crystal  system  method  remark  lowest-formation-energy charge state with the Fermi level at the valence band edge of 4H-SiC [e]  defect charge state with the Fermi level at the conduction band edge of 4H-SiC [e]
interstitial C near the interface of SiO2 on 4H-SiC(11-20)  0.9 Å into the 4H-SiC from interface 1, bonded to 1 C + 2 Si at charge +2, bonded to 1 C + 3 Si at charge -2  hybrid DFT (HSE06)  one site in one model; shallow levels aren't counted; a lower state of another sort isn't counted; the defect moves or rebonds away from this site  1  0.00